gas-phase dissociation Se(SMe)2⁺ → Se(SMe) + SMe⁺; ωB97M-V//ωB97X-D3(BJ) (remark: not checked against measurements); dissociation energy at 0 K 3.24 eV
gas-phase dissociation ZnEtI⁻ → ZnI + C2H5⁻; ωB97M-V//ωB97X-D3(BJ) (remark: not checked against measurements); dissociation energy at 0 K 3.49 eV
the gas-phase dissociation Mo(NtBu)2(NH2)2⁺ → Mo(NtBu)(NH2)2⁺ + NtBu; ωB97M-V//ωB97X-D3(BJ) (remark: not checked against measurements); dissociation energy at 0 K 3.39 eV
splitting of Ni(PF3)3⁺ in vacuum into neutral Ni(PF3)2 and the PF3 cation; ωB97M-V//ωB97X-D3(BJ) (remark: not checked against measurements; the double hybrid and the other functionals disagree); dissociation energy at 0 K 5.09 eV
gas-phase dissociation AlF3(SMe2)⁻ (in loosely held pieces) → AlF2(SMe2)⁻ (as loosely held pieces) + F; ωB97M-V//ωB97X-D3(BJ) (remark: not checked against measurements); dissociation energy at 0 K 6.37 eV
BeO⁺ → Be⁺ + O in the gas phase; ωB97M-V//ωB97X-D3(BJ) (remark: not checked against measurements); dissociation energy at 0 K 3.76 eV
gas-phase dissociation AlMe2I⁻ → AlMeI + CH3⁻; ωB97M-V//ωB97X-D3(BJ) (remark: not checked against measurements); dissociation energy at 0 K 3.99 eV
gas-phase dissociation nPrSH⁺ → C2H5 + CH2SH⁺, parent molecule: 1-propanethiol; ωB97M-V//ωB97X-D3(BJ) (remark: not checked against measurements); dissociation energy at 0 K 1.91 eV
the gas-phase dissociation Si(vinyl)F⁻ → Si(vinyl) + F⁻; ωB97M-V//ωB97X-D3(BJ) (remark: not checked against measurements); dissociation energy at 0 K 3.63 eV
gas-phase dissociation CH3CCl3⁻ (in loosely held pieces) → CCl3 + CH3⁻, parent molecule: 1,1,1-trichloroethane; ωB97M-V//ωB97X-D3(BJ) (remark: not checked against measurements); dissociation energy at 0 K 4.46 eV
gas-phase dissociation Ta(OEt)2⁻ → Ta(OEt) + OEt⁻; ωB97M-V//ωB97X-D3(BJ) (remark: not checked against measurements; a ground state's spin is unsure); dissociation energy at 0 K 4.13 eV
gas-phase dissociation GaMe2(nPr)⁺ → GaMe(nPr) + CH3⁺; ωB97M-V//ωB97X-D3(BJ) (remark: not checked against measurements); dissociation energy at 0 K 4.94 eV
gas-phase dissociation AlCl3(NMe3)⁻ (in loosely held pieces) → AlCl2(NMe3) + Cl⁻; ωB97M-V//ωB97X-D3(BJ) (remark: not checked against measurements); dissociation energy at 0 K 2.18 eV
gas-phase dissociation Si(vinyl)2⁻ → Si(vinyl) + C2H3⁻; ωB97M-V//ωB97X-D3(BJ) (remark: not checked against measurements); dissociation energy at 0 K 3.86 eV
cleavage of free Si3Cl8⁺ into Si(SiCl3)Cl2 and SiCl3 with the charge remaining on Si(SiCl3)Cl2, parent molecule: octachlorotrisilane; ωB97M-V//ωB97X-D3(BJ) (remark: not checked against measurements); dissociation energy at 0 K 1.32 eV
gas-phase dissociation Zr(OiPr)2⁻ → Zr(OiPr) + OiPr⁻; ωB97M-V//ωB97X-D3(BJ) (remark: not checked against measurements); dissociation energy at 0 K 3.86 eV